Simulation summary

crystal & symmetry & system & theory & remark & result \\
\hline
Ba1 Cd2 Rb2 S3 Se1 & Cm, No. 8 & - & PBEsol & doubtful & hole mass (harmonic mean over directions) 1.005 m_e \\
ordered HfS$_{0.5}$Se$_{1.5}$ & - & two-dimensional (2D) nanosheet & HISS & - & electron affinity 4.8 eV \\
Sb3Se4 & R-3m & sheet, 1 layer & optB86b-vdW & - & density of states within about 0.2 eV of the Fermi level 0.366 states/eV per atom \\
In7P3As4 & R3 & - & PBEsol & - & calculated gap between filled and empty levels 0.000 eV \\
TaPtAl & F-43m & (110) surface, 10.6 Å film & HSE03 & - & calculated band gap 0.0 eV \\
Sn3Ge2 & I-4m2 & neutral Sn interstitial, 30-atom cell & r²SCAN & - & density of states within about 0.4 eV of the Fermi level 0.113 states/eV per atom \\
chalcopyrite zinc germanium arsenide & - & $\mathrm{Si_{Zn}}$, 1 in 16 & r²SCAN & doubtful & substitution energy 2.1 eV \\
Au2 Ba1 Ca2 & Cmc2$_1$, No. 36 & neutral $\mathrm{V_{Ca}}$ (4-fold site), 30-atom cell, from the pure elements & MACE-MPA-0 (machine-learned potential) & - & defect formation energy 1.1 eV \\
Au1 In1 Zr1 (11-20) & P6$_3$mc, No. 186 & 6.9 Å film & LDA & - & density of states within about 0.2 eV of the Fermi level 0.981 states/eV per atom \\
Co1 Ni2 Zn1 & R-3m, No. 166 & - & r2SCAN+rVV10 & - & net moment 0.7 μB/atom \\
Co1 Cu5 Sn6 & R-3, No. 148 & - & PET-OMat-S (machine-learned potential) & - & elastic constant C44 42.63 GPa; Poisson's ratio (Hill average) 0.337; longitudinal speed of sound in a polycrystal 3.917 km/s; transverse speed of sound in a polycrystal 1.944 km/s; elastic Debye temperature 244.0 K \\
Co4 Ni1 Ru1 (0 1 0) & Amm2, No. 38 & 6.3 Å film & MACE-MPA-0 (machine-learned potential) & - & surface energy 2.5 J/m2 \\